Simulation summary

## monoclinic C7H12N4O3S [P2_1, monoclinic]
r²SCAN+rVV10 results
energy separation ΔE to the next valence band: 0.00 eV

## monoclinic CsInH2P2O8 [P2_1/c, monoclinic]
DFT (r2SCAN) results
energy separation ΔE to the next valence band: 0.00 eV

## monoclinic erbium ultraphosphate [C2/c, monoclinic]
DFT (r2SCAN) results
energy separation ΔE to the next valence band: 0.00 eV

## monoclinic SrAs2 [P2_1/c, monoclinic]
r²SCAN+rVV10 results
energy separation ΔE to the next valence band: 0.22 eV

## tetragonal VRb2CsSe4 [I-42m, tetragonal]
r²SCAN+rVV10 results
energy separation ΔE to the next valence band: 0.04 eV

## monoclinic MgH4S2Cl2 [C2/m, monoclinic]
r²SCAN+rVV10 results
energy separation ΔE to the next valence band: 0.44 eV

## orthorhombic caesium tetrafluoroberyllate [Pnma, orthorhombic]
DFT (r2SCAN) results
energy separation ΔE to the next valence band: 0.00 eV

## rhombohedral ordered Zr0.75Ti0.25Se2 [R-3m, rhombohedral]
r²SCAN+rVV10 results
energy separation ΔE to the next valence band: 0.00 eV

## Ca2AuN [R3m]
DFT (r2SCAN) results
energy separation ΔE to the next valence band: 0.00 eV

## monoclinic SrP2S6 [C2/c, monoclinic]
r²SCAN+rVV10 results
energy separation ΔE to the next valence band: 0.22 eV

## orthorhombic InLaBa2O5 [Cmc2_1, orthorhombic]
DFT (r2SCAN) results
energy separation ΔE to the next valence band: 0.00 eV

## Li2Hf(BO3)2 [P-3]
r²SCAN+rVV10 results
energy separation ΔE to the next valence band: 0.15 eV

## triclinic C4H20B20Te4 [P-1, triclinic]
r²SCAN+rVV10 results
energy separation ΔE to the next valence band: 0.20 eV

## orthorhombic BiCs3O4 [Imm2, orthorhombic]
r²SCAN+rVV10 results
energy separation ΔE to the next valence band: 0.00 eV

## monoclinic MgCeLi2Se4 [P2/m, monoclinic]
DFT (r2SCAN) results
energy separation ΔE to the next valence band: 0.12 eV

## trigonal MoW2Te6 [P3m1, trigonal]
r²SCAN+rVV10 results
energy separation ΔE to the next valence band: 0.10 eV

## orthorhombic NO2BrF4 [Pnma, orthorhombic]
r²SCAN+rVV10 results
energy separation ΔE to the next valence band: 0.00 eV

## triclinic B17H17S2 [P-1, triclinic]
r²SCAN+rVV10 results
energy separation ΔE to the next valence band: 0.01 eV

## tetragonal Cs4OAt2 [I4/mmm, tetragonal]
r²SCAN+rVV10 results
energy separation ΔE to the next valence band: 0.00 eV

## rhombohedral diyttrium tritelluride [R-3, rhombohedral]
r²SCAN+rVV10 results
energy separation ΔE to the next valence band: 0.00 eV

## K2Al2Si3O10 [Fdd2]
DFT (r2SCAN) results
energy separation ΔE to the next valence band: 0.00 eV

## monoclinic V2BaTeO8 [C2/m, monoclinic]
DFT (r2SCAN) results
energy separation ΔE to the next valence band: 1.60 eV

## rhombohedral ordered K0.375Na0.625Cl [R-3m, rhombohedral]
r²SCAN+rVV10 results
energy separation ΔE to the next valence band: 0.00 eV

## HgZnO2 [R-3m]
DFT (r2SCAN) results
energy separation ΔE to the next valence band: 0.00 eV

## monoclinic W3SnCs2O12 [C2, monoclinic]
DFT (r2SCAN) results
energy separation ΔE to the next valence band: 0.02 eV

## orthorhombic Au2KCsSe2 [Amm2, orthorhombic]
r²SCAN+rVV10 results
energy separation ΔE to the next valence band: 0.98 eV

## rhombohedral BiTa3P6O24 [R3, rhombohedral]
DFT (r2SCAN) results
energy separation ΔE to the next valence band: 0.70 eV

## Sn2SiSe4 [P21/c]
r²SCAN+rVV10 results
energy separation ΔE to the next valence band: 0.18 eV

## orthorhombic InPbI2Cl [Cmcm, orthorhombic]
r²SCAN+rVV10 results
energy separation ΔE to the next valence band: 0.12 eV

## monoclinic AgLiSb2Se4 [P2/m, monoclinic]
DFT (r2SCAN) results
energy separation ΔE to the next valence band: 0.68 eV

## monoclinic PbLiRbO2 [C2/m, monoclinic]
r²SCAN+rVV10 results
energy separation ΔE to the next valence band: 0.37 eV

## trigonal Y2Rb2Se3S [P3m1, trigonal]
r²SCAN+rVV10 results
energy separation ΔE to the next valence band: 0.00 eV